Calculations on Fr3Cs3H2F4 (C2/m) with hybrid DFT (HSE06) (remark: doubtful: it includes the strain energy of another functional's geometry) yield an energy of mixing from Fr3HF2 and Cs3HF2 in the P-3m1 structure of 1.397 meV/atom.

With hybrid DFT (HSE06), we obtain for Fr2CsHF2 (C2/m) (remark: doubtful: it includes the strain energy of another functional's geometry) an energy of mixing from Fr3HF2 and Cs3HF2 in the P-3m1 structure of 1.730 meV/atom.